{"compound": "F/NH-terminated β-Si3N4(0001) (6.0 F/nm², 6.0 NH/nm²)", "system": "etch step (*N)2SiF2 + COF2(g) → (*N)SiF3 + *N(COF) (COF2 breaking the Si-N back bond; once the site has reacted with 1 HF; the site also has a dative bond to *NH2), in-plane cell area of 1.50 nm²", "method": "r2SCAN+rVV10", "remark": "charges from the smooth valence density", "Σq_Bader (gas-derived atoms, TS) [e]": -0.42, "summed Bader partial charge of the atoms supplied by the gas (after reaction, before product desorption) [e]": -0.56}
{"compound": "bare monoclinic HfO2(-111)", "system": "reaction N2H4 → NHNH2* + H* (dissociative adsorption), 1.31 nm² cell", "method": "r2SCAN+rVV10", "remark": "charges from the smooth valence density", "q_Bader of the atoms that came from the gas, at the transition state [e]": 0.06, "total Bader charge of the incoming gas-phase atoms with the products adsorbed [e]": 0.06}
{"compound": "bare α-Al2O3(0001)", "system": "reaction SiH2(NEt2)2 → SiH2(NEt2)* + NEt2* (dissociative adsorption), simulation cell of area 1.37 nm²", "method": "r2SCAN+rVV10", "remark": "the saddle may be that of another motion; charges from the smooth valence density", "q_Bader of the atoms that came from the gas, at the transition state [e]": 0.04}
{"compound": "pristine (11-20) facet of AlN", "system": "reaction SiH2Cl2(g) → SiH2Cl* + Cl* (dissociative adsorption; SiH2Cl goes to the N atom and Cl to the Al atom) at two bonded surface atoms (bare Al and bare N), simulation cell of area 1.07 nm²", "method": "r2SCAN+rVV10", "remark": "charges from the smooth valence density", "total Bader charge of the incoming gas-phase atoms with the products adsorbed [e]": -0.15}